DFT results

monoclinic Ca2MnO8Ti2 (space group C2/m, monoclinic), (110) surface plane, 10.4-Å-thick slab / GGA-PBEsol / electron affinity (EA): 3.6 eV
ilmenite-type NaNbO3 (space group R-3), (10-11) surface, 13.4 Å film / GGA-PBE / electron affinity (EA): 2.6 eV
CuAl3 (space group R-3m), (11-20) surface, 8.5 Å film / SevenNet-0 (machine-learned potential) / surface formation energy: 0.8 J/m2
FePdSi4 (space group R-3m), neutral Pd-on-Fe antisite, 24-atom cell, from the pure elements / PET-OMat-S (machine-learned potential) / E_f: 0.8 eV
rhombohedral As5Bi3 (space group R3m, rhombohedral), Ge_As (next to 3 Bi), dopant: Ge, 5% / GGA-PBE / lattice constant a: 8.246 angstrom
rhombohedral Al2NP (space group R3m, rhombohedral) / GGA-PBE / Hill shear modulus: 52.24 GPa / polycrystalline Young's modulus (Hill): 135.2 GPa / elastic modulus C11: 175.1 GPa / elastic modulus C12: 76.94 GPa / elastic modulus C13: 54.43 GPa / elastic modulus C33: 269.5 GPa
orthorhombic Ge2MoSi4W2 (space group Imm2, orthorhombic), (010) surface plane, 19.6-Å-thick slab / GGA-PBE / nearest-neighbor distance averaged over all atoms: 2.603 angstrom / geometric slab thickness excluding atomic radii: 18.21 angstrom / shortest interatomic contact: 2.525 angstrom
hexagonal rubidium graphite (space group P6/mmm, hexagonal), (10-10) surface plane, 4.3-Å-thick slab / LDA (remark: doubtful: it includes the strain energy of another functional's geometry) / surface formation energy: 3.0 J/m2
NiFe (space group P4mm), (110) surface, 7.1 Å film / GGA-PBE / surface formation energy: 2.3 J/m2
orthorhombic BaNbO6SrTi (space group Pmmm, orthorhombic) / GGA-PBE / atomic volume: 13 A^3/atom
CoPtAl2 (space group Pmc21), (010) surface, 15.5 Å film / GGA-PBEsol / work function: 4.9 eV
tetragonal ordered Hf0.5Zr0.5NbO4 (space group I-42m, tetragonal) / r²SCAN (remark: doubtful) / density of states within about 0.4 eV of the Fermi energy: 0.509 states/eV per atom
tetragonal Ag3ClF2 (space group I4/mmm, tetragonal) / LDA (remark: doubtful: it includes the strain energy of another functional's geometry) / formation enthalpy: -0.8 eV atom⁻¹
cubic Cl6Cs2Si (space group Fm-3m, cubic) / GGA-PBEsol / formation enthalpy: -1.7 eV atom⁻¹
tetragonal rutile tin(IV) oxide, (001) surface plane, 6.4-Å-thick slab / WC / IP: 6.9 eV [experiment: SnO2 (P42/mnm): ionisation energy = 7.9 eV]
Sc3InAlN5 (space group I4mm) / GGA-PBEsol (remark: doubtful: the gap is so narrow that the bands may be inverted) / directional harmonic mean hole mass ⟨1/mh*⟩⁻¹: 0.335 m0